KO3Br (R3m), uniaxial [1-100] strain of +0.8%
functional: PBE
volumetric mass density: 2.978 g cm⁻³
mean distance to the closest neighbouring atom: 1.930 Å
smallest first-neighbour distance of bromine: 1.691 Å
distance from bromine to the furthest atom in its first coordination sphere: 1.692 Å
average lateral strain: -0.244 %
observed: unstrained KO3Br (R3m): density = 3.27 g/cm³

RuSiS4 (Cmmm)
functional: PBEsol
volumetric mass density: 4.247 g cm⁻³
mean distance to the closest neighbouring atom: 2.286 Å
a-axis lattice constant: 7.459 Å
b: 7.550 Å
c-axis length: 3.574 Å
average of the 6 shortest interatomic distances from the Si site: 2.285 Å